Simulation summary

When the (11-20) surface of LuCuO2 in R-3m (3.4 Å film) is calculated with r2SCAN+rVV10, the surface energy is 1.13 J m⁻².